Computed values

formula & symmetry & system & functional & remark & result \\
\hline
MoNi7 & P-6m2 & (0001) biaxial strain, ε = -0.5% & HSE & - & calculated band gap 0.00 eV \\
V5Te4 & I4/m & - & optB88-vdW & - & DOS within ~0.2 eV of E_F 0.657 states/eV per atom; spin polarization near the Fermi level -10.14 %; maximum site-projected spin moment 0.161 Bohr magnetons \\
Pb4SnSe3Te2 & I4mm & - & r²SCAN & - & formation energy per atom -0.53 eV per atom \\
ZnCdSb8 & P-1 & - & PET-MAD-S 1.6 (machine-learned potential) & - & formation energy per atom 0.04 eV per atom \\
Ca4SnTe5 & I4/mmm & under 3 GPa pressure & PET-MAD-S 1.6 (machine-learned potential) & - & volume per atom 30.5 Å^3/atom \\
Cs2Sr2PAs & P4mm & - & GGA-PBEsol & - & modulus of rigidity (Hill average) 8.60 GPa; VRH Young's modulus 22.53 GPa; elastic modulus C11 37.90 GPa; elastic modulus C12 6.04 GPa; elastic modulus C13 13.76 GPa \\
Pb4ZnS2Se3 & R-3m & - & optB88-vdW & - & volume per atom 27.4 Å^3/atom \\
Ru4CoPtAl6 & P4/mmm & - & WC & doubtful: it includes the strain energy of another functional's geometry & formation energy per atom -0.70 eV per atom \\